Calculated properties

Crystal; Symmetry; Case; Functional; Remark; Result; measured
silicon(IV) selenide; -; nanosheet; r²SCAN; -; E_vac − E_VBM 6.21 eV; -
Ge₂Sb₄SeTe₇; No. 8; -; optB88-vdW; doubtful: it includes the strain energy of another functional's geometry; formation energy per atom -0.11 eV/atom; -
MoN₂W; No. 187; (112̄0) surface, film thickness 8.5 Å; r²SCAN; -; E_surf 1.94 J/m²; -
NaCl-type yttrium monobismuthide; -; neutral interstitial H (Hᵢ), 32-atom cell, Y-rich growth conditions; r²SCAN+SOC; doubtful: it includes the strain energy of another functional's geometry; defect formation enthalpy ΔH_f 0.73 eV; -
Al₃GaTi₄; No. 47; substitutional Zr on the Ti site (ZrTi), substitution level 1/16; AM05; -; near-Fermi-level density of states (DOS, window half-width ≈ 0.4 eV) 0.863 states/eV per atom; -
CoCu3; Pm-3m; -; PBE; -; "shear modulus (VRH average) 50.43 GPa; Young's modulus (Voigt–Reuss–Hill average) 135.9 GPa; ω_max(Γ) of the simulation cell 245.9 cm⁻¹; largest single-site spin moment (m_max) 1.403 μ_B; mixing enthalpy (reference states: Cu and Co, both in space group Fm3̄m) 174.9 meV per atom; ν (Hill average) 0.347"; -
AlAsIn₂P₂; No. 44; neutral missing Al atom (VAl), cell size N_atoms = 30; r²SCAN; -; "average nearest-neighbor outward relaxation at the defect site -0.156 angstrom; maximum atomic displacement in the host lattice 0.190 angstrom"; -
wurtzite InSb; P63mc; -; MACE-MPA-0 (machine-learned potential); -; formation energy per atom -0.12 eV/atom; InSb (zincblende, F-43m): formation enthalpy -30.5 kJ/mol (300 K)
CN₃Zr₄; No. 12; (010) surface, film thickness 6.5 Å; r²SCAN; -; workfunction 2.96 eV; -
Ge₃O₈Si; No. 5; -; r²SCAN; -; "a 7.050 angstrom; length of lattice vector b 7.043 angstrom; length of lattice vector c 7.022 angstrom"; -
beta-GaS; P63/mmc; neutral Ga vacancy, 32-atom cell; PBE+D3(BJ); -; "cell spin magnetic moment 1 μ_B; largest single-site spin moment (m_max) 0.085 μ_B"; -
rutile tin(IV) oxide; No. 136; (100) surface, film thickness 7.2 Å; HSE06@PBE; -; electron affinity (EA) 6.24 eV; SnO2 (P42/mnm): electron affinity 4.8 eV
AgInSn; No. 156; (112̄0) surface, film thickness 3.5 Å; PBEsol; -; E_surf 0.65 J/m²; -
CoFe₄; No. 87; neutral missing Co atom (VCo), 25-atom cell, Co-rich growth conditions; PBE; -; defect formation enthalpy ΔH_f 2.21 eV; -
GeSb₂SeTe₃; No. 160; -; LDA; doubtful: the gap is so narrow that the bands may be inverted; hole effective mass (harmonic mean over directions) 0.075 m_0; -
rhombohedral dibismuth tritelluride; -; nanosheet, 1-layer slab; LDA (VWN); -; calculated minimum vertical band gap 1.169 eV; bulk Bi2Te3 (R-3m): smallest direct gap 0.18 eV
monoclinic aluminum orthoniobate; -; (100) surface, film thickness 17.5 Å; PBE; -; E_vac − E_VBM 7.60 eV; -
titanous chloride; -; substitutional Pb on the Ti site (PbTi) in a sheet, 25% Pb doping; LDA; -; workfunction 5.56 eV; -
Al₅GaSb₆; No. 8; substitutional Te on the Sb site (TeSb) (site 2 of 6), 16.7% Te doping; PBEsol+D3(BJ); -; "calculated largest eigenvalue gap in the neighborhood of the Fermi level 0.737 eV; calculated ε(lowest unoccupied) − ε(highest occupied) 0.000 eV"; -
Sr2MgB2S6; C2/m; neutral Sr vacancy, 33-atom cell, from the pure elements; PBE; doubtful: it includes the strain energy of another functional's geometry; defect formation enthalpy ΔH_f 5.74 eV; -
Li2BaMgAsPO8; P3; -; PBEsol+D3; doubtful; hole effective mass (harmonic mean over directions) 3.089 m_0; -
hafnium titanate; No. 14; (010) surface, film thickness 9.5 Å; r²SCAN; -; electron affinity (EA) 4.63 eV; -
CuPbO2; P4mm; sheet, 2 layers; rev-vdW-DF2; -; cleavage energy E_cl 0.62 J/m²; -
SnPbSSe; Pmc21; Sb substituting for Pb, 25% Sb; rVV10; -; "a 4.228 angstrom; length of lattice vector b 4.392 angstrom; length of lattice vector c 11.97 angstrom; average bond length at the dopant site (6 nearest neighbors) 3.070 angstrom; relative variation of the volume per atom -0.853 %"; -
AsGaInSb; No. 8; -; PBEsol; -; cell volume per atom 28.4 A^3/atom; -
CdI2-type magnesium dibromide; -; nanosheet, 3-layer; HSE06@PBE; -; E_vac − E_VBM 8.12 eV; -
GeO₄Si; No. 65; (100) surface, film thickness 9.2 Å; PBEsol; -; E_vac − E_VBM 7.80 eV; -
Co₃Si₄V₂; No. 164; -; PET-OMat-S (machine-learned potential); -; "shear modulus (VRH average) 59.14 GPa; Young's modulus (Voigt–Reuss–Hill average) 157.8 GPa; stiffness matrix element C11 242.0 GPa; stiffness matrix element C12 93.58 GPa; stiffness matrix element C13 134.5 GPa; stiffness matrix element C33 218.5 GPa"; -
CdHgS₅Zn₃; No. 160; -; PET-OMAD-S (machine-learned potential); without LO-TO splitting; highest-frequency Γ mode without LO–TO splitting 333 cm⁻¹; -
Al₃As₄B; No. 215; -; PW91; doubtful: it includes the strain energy of another functional's geometry; ΔE_mix vs. F4̄3m BAs and F4̄3m AlAs 134.9 meV per atom; -
Ag2CdSn; P21/m; (010) surface, 7.2 Å film; PBE; -; "⟨d_NN⟩ 2.962 angstrom; extent of the slab's atomic coordinates along the surface normal 5.304 angstrom; minimum nearest-neighbour distance 2.867 angstrom"; -
H₂MgO₅W; No. 2; -; PET-OMAD-S (machine-learned potential); -; "shear modulus (VRH average) 26.07 GPa; Young's modulus (Voigt–Reuss–Hill average) 67.20 GPa; ω_max(Γ) of the simulation cell 3470 cm⁻¹; ν (Hill average) 0.289; polycrystalline P-wave velocity 4.414 km/s; S-wave velocity of the polycrystalline material 2.404 km/s"; -